Simulation summary

Formula	Space group	System	Theory	net atomic charge of Ar from Bader analysis, defect charge state 0 [e]
3R-molybdenum disulphide	R3m	Ar at an interstitial site (Ar_i)	r2SCAN+rVV10	-0.01